Calculated properties

- RuAl (Pm-3m, #221), in compression along [100], other stresses relaxed: r²SCAN stiffness of the softest long-wavelength acoustic wave (at 14% compressive strain) 60.6 GPa, stiffness of the softest long-wavelength acoustic wave (at 16% compressive strain) 45.3 GPa
- otherwise H-covered Ge(110), band of the Ge-H stretch of GeH bonded to three Ge (2 modes per cell) at the reacting site after the step GeH4(g) → GeH3* + H* (at two bonded surface atoms (bare Ge and bare Ge)), 1.4 nm² cell: rev-vdW-DF2 (remark: the product may have lower forms) mean length of the stretching bonds 1.560 Å
- GaAs (F-43m, #216), in tension along [100], other stresses relaxed: r²SCAN distance between the Ga-As neighbours that the load stretches most (at 12.5% tensile strain) 2.518 Å, distance between the Ga-As neighbours that the load stretches most (at 15% tensile strain) 2.535 Å, distance between the Ga-As neighbours that the load stretches most (at 17.5% tensile strain) 2.553 Å, distance between the Ga-As neighbours that the load stretches most (at 20% tensile strain) 2.573 Å, distance between the Ga-As neighbours that the load stretches most (at 22.5% tensile strain) 2.593 Å, distance between the Ga-As neighbours that the load stretches most (at 25% tensile strain) 2.612 Å
- adsorbed iridium cluster of 5 atoms on clean TiC(100): r2SCAN+rVV10 (remark: this method missed its lab check; reactions weren't searched for, so a lower one may exist) energy of a form that breaks surface bonds, relative to the lowest intact form -0.41 eV